[DFT-PBE] monoclinic Mn4S5O3 (Pm) (remark: not the ground state): density of states within about 0.4 eV of the Fermi level = 0.349 states/eV per atom, spin polarisation near the Fermi level = -3.04 %, largest spin moment on one atom = 2.838 μB
[DFT-PBE] monoclinic Ta5NbN3 (Cm), sulfur atom occupying a nitrogen lattice site (S_N) (site 2 of 2), on 1 of 9 sublattice sites: density of states within about 0.4 eV of the Fermi level = 0.458 states/eV per atom
[AM05] tetragonal Zr2Ge2PCl (P4mm) (remark: doubtful): density of states within about 0.4 eV of the Fermi level = 0.232 states/eV per atom
[LAK] orthorhombic ZrTa2C3 (Pmmn) (remark: doubtful): density of states within about 0.4 eV of the Fermi level = 0.257 states/eV per atom
[DFT-PBE] trigonal HfZr2Ti3N6 (P3m1), oxygen atom occupying a nitrogen lattice site (O_N) (site 2 of 6), 16.7% O-doped: density of states within about 0.4 eV of the Fermi level = 0.404 states/eV per atom
[DFT (LDA)] hexagonal Hf6FeGa2 (P-62m): density of states within about 0.4 eV of the Fermi level = 0.998 states/eV per atom
[GFN1-xTB (tight binding)] monoclinic ordered Sn0.1Ge0.9 (Cm): density of states within about 0.4 eV of the Fermi level = 0.077 states/eV per atom
[DFT-r2SCAN] cubic Hf3InN4 (Pm-3m), carbon atom occupying a nitrogen lattice site (C_N) (next to 6 Hf), on 1 of 16 sublattice sites: density of states within about 0.4 eV of the Fermi level = 0.246 states/eV per atom
[DFT (LDA)] SnGe6Si (P3m1): density of states within about 0.4 eV of the Fermi level = 0.074 states/eV per atom
[DFT-PBE] hexagonal TaN (P-6m2), biaxially strained by -2.4% in the (0001) plane: density of states within about 0.4 eV of the Fermi level = 0.047 states/eV per atom
[DFT-r2SCAN] monoclinic Mn3Cu2AuSn2 (Pm): density of states within about 0.4 eV of the Fermi level = 0.541 states/eV per atom, spin polarisation near the Fermi level = -40.40 %, largest spin moment on one atom = 3.745 μB
[DFT-PBEsol] orthorhombic VHf2NbC4 (Pmmm): density of states within about 0.4 eV of the Fermi level = 0.377 states/eV per atom
[r²SCAN+rVV10] hexagonal TiMoCo6 (P-6m2), neutral hydrogen at an interstitial site (H_i), cell size N_atoms = 24: density of states within about 0.4 eV of the Fermi level = 0.830 states/eV per atom
[DFT-r2SCAN] hexagonal ordered W0.8Mo0.2N (P-6m2): density of states within about 0.4 eV of the Fermi level = 0.526 states/eV per atom
[rev-vdW-DF2] hexagonal MoVS4 (P-6m2), neutral vanadium on the molybdenum site, cell size N_atoms = 24: density of states within about 0.4 eV of the Fermi level = 0.443 states/eV per atom, spin polarisation near the Fermi level = -14.33 %, net spin moment of the cell = 3.054 μB, largest spin moment on one atom = 0.705 μB
[DFT-PBE] monoclinic Fe3Ni2 (C2/m): density of states within about 0.4 eV of the Fermi level = 0.942 states/eV per atom, spin polarisation near the Fermi level = -38.98 %, largest spin moment on one atom = 2.622 μB; vs observed: Fe0.6Ni0.4 (alloy, Fm-3m): ordered moment 2.44 μB (polycrystal, for Fe, 298 K, disordered, neutron scattering)
[rSCAN] HfZrN2 (P-6m2), P substituting for N (site 2 of 4), 12.5% P: density of states within about 0.4 eV of the Fermi level = 0.250 states/eV per atom
[DFT-r2SCAN] tetragonal PtCuAl4 (I422), neutral aluminum on the copper site (Al_Cu), cell size N_atoms = 24: density of states within about 0.4 eV of the Fermi level = 0.342 states/eV per atom
[DFT (LDA)] AuSn4 (C2/c), As substituting for Sn, 1 in 24: density of states within about 0.4 eV of the Fermi level = 0.420 states/eV per atom
[DFT-PBE] dhcp Al, substitutional boron atom (B_Al) (site 1 of 2), +2% (0001) epitaxial strain, dopant fraction 1/36: density of states within about 0.4 eV of the Fermi level = 0.407 states/eV per atom
[DFT-PBEsol] NiAs-type PtBi, tin atom occupying a bismuth lattice site (Sn_Bi), 25% Sn-doped: density of states within about 0.4 eV of the Fermi level = 0.434 states/eV per atom
[DFT-PBE] hexagonal TaSiC2 (P63mc), neutral lithium at an interstitial site (Li_i), cell size N_atoms = 32: density of states within about 0.4 eV of the Fermi level = 0.355 states/eV per atom
[DFT-PBEsol] cubic PdCd3 (Pm-3m), iron atom occupying a palladium lattice site (Fe_Pd), on 1 of 8 sublattice sites: density of states within about 0.4 eV of the Fermi level = 0.376 states/eV per atom, spin polarisation near the Fermi level = -14.72 %, largest spin moment on one atom = 2.581 μB
[WC] hexagonal ordered Sn0.25Ge0.75 (P63mc), neutral germanium vacancy (V_Ge) (next to 3 Ge and 1 Sn), cell size N_atoms = 32: density of states within about 0.4 eV of the Fermi level = 0.236 states/eV per atom
[MS2] trigonal MoRu2Ir2Al4 (P3m1), neutral aluminum vacancy (V_Al) (next to 6 Al and 4 Ir), cell size N_atoms = 36 (remark: doubtful: a label or description may not fit the structure that was computed): density of states within about 0.4 eV of the Fermi level = 0.652 states/eV per atom
[PBE+D3(BJ)] BiSb3Te6 (Cm) (remark: doubtful: the average over energy may be far from the value at the Fermi level itself, and can even change the other way): density of states within about 0.4 eV of the Fermi level = 0.179 states/eV per atom
[DFT (LDA)] Ti6BSi2 (P-62m): density of states within about 0.4 eV of the Fermi level = 0.733 states/eV per atom
[DFT-PBEsol] cubic Co3Au (Pm-3m): density of states within about 0.4 eV of the Fermi level = 1.159 states/eV per atom, spin polarisation near the Fermi level = -77.09 %, largest spin moment on one atom = 1.718 μB
[DFT-PBE] hexagonal PdBi (P63/mmc), cadmium atom occupying a bismuth lattice site (Cd_Bi), on 1 of 16 sublattice sites: density of states within about 0.4 eV of the Fermi level = 0.503 states/eV per atom
[AM05] Bi2FeRuO6 (R3): density of states within about 0.4 eV of the Fermi level = 0.699 states/eV per atom, spin polarisation near the Fermi level = -0.77 %, largest spin moment on one atom = 3.458 μB
[DFT-r2SCAN] Zr2CSn MAX phase, nitrogen atom occupying a carbon lattice site (N_C), on 1 of 8 sublattice sites: density of states within about 0.4 eV of the Fermi level = 0.382 states/eV per atom
[DFT-PBE] orthorhombic TiNbW2Al12 (Fmmm): density of states within about 0.4 eV of the Fermi level = 0.309 states/eV per atom